DFT results

When Pt4SeS3O16 (space group Imm2) is calculated with r2SCAN (remark: doubtful: the cell and its end members may not have kept one structure), the enthalpy of mixing ΔH_mix from the Cmcm end members PtSeO4 and PtSO4 is 1.818 meV per atom.